The etch step (*Ge)(*GeH)2GeF + HCl(g) → (*GeH)2GeClF + *GeH (HCl breaking the Ge-Ge back bond) on slab of Ge(110) whose top-layer atoms are each capped with one H (periodic slab with a lateral area of 1.36 nm²) was studied in r²SCAN+rVV10, where its bond length d_Ge–Cl in the product for the bond formed in the reaction equals 2.18 angstrom and its bond length d_Ge–H in the product for the bond formed in the reaction equals 1.54 angstrom.